Computed values

Calculations on an O atom (bonded to 3 Ga at 1.87 to 1.89 Å) in a-Ga2O3 (quenched, defect-free, sample ID 3) with r²SCAN with semicore states (remark: such values missed their lab check; a learned potential made the glass) yield a ¹⁷O quadrupolar coupling constant C_Q of 6.17 MHz.
Calculations on the dissociation step *SiHCH2CHCH2 → *CH2CHCH2 + *SiH on the (111) facet of NiSi terminated by both Ni and Si with optB88-vdW//rev-vdW-DF2 (remark: the same calculation in rev-vdW-DF2 missed its lab check; the surface itself rearranges) yield an activation energy (Ea) relative to the adsorbed reactant state of 0.88 eV.
With r²SCAN+rVV10//rev-vdW-DF2, we obtain for Al(CH3)3I(a) → Al(CH3)3(a) + I(a) on the Al-terminated (110) face of Al3Ti (remark: this method puts whole depositions too far uphill) a reaction energy relative to isolated adsorbed species, without coadsorbate interactions of -0.53 eV.
With B3LYP-D4/C-PCM, we obtain for the aqueous cleavage of the Sn-N bond of Sn(OH)3-NHSn(OH)3 (a cluster model of the oxidised surface of a nitride of Sn) by F⁻ (3 further explicit waters, etchant at 1 mol/L, a path on which the metal first binds the new group) (remark: this method missed its lab check; the metal has fewer neighbors than in many solids, so may react far more easily than its film; the metal may hold too few waters; ωB97M-V's barriers on metals are below measured ones; forms with a further bridge, which can be much lower, were left out) a Gibbs free energy increase at 25 °C between the two points that define the ωB97M-V barrier of 69.6 kJ mol⁻¹.